When open-framework Si (Si24) (+0.8% strain applied along the [010] axis) is calculated with r²SCAN, the wavenumber of the lowest-lying optical phonon at the Brillouin zone centre (negative if imaginary) is 59.44 cm⁻¹.